Calculations on orthorhombic ZnICl [Pna2_1] (temperature: 300) with Boltzmann equation in PET-MAD, on a structure that the potential relaxed and DFT didn't yield an average lattice thermal conductivity at 300 K from the Boltzmann transport equation with a machine-learned potential of 0.87 W/m-K, a maximum directional lattice thermal conductivity κ_lat at T = 300 K (BTE with MLIP force constants) of 0.95 W/m-K, a smallest eigenvalue of κ_lat (ML potential, phonon BTE, T = 300 K) of 0.74 W/m-K, a ratio of maximum to minimum directional lattice thermal conductivity at 300 K from the Boltzmann transport equation with a machine learning interatomic potential of 1.28, an isotopically pure mean κ_L at 300 K (MLIP, BTE) of 0.88 W/m-K and a MLIP-BTE average phonon linewidth normalized by frequency at 300 K of 3.6 %.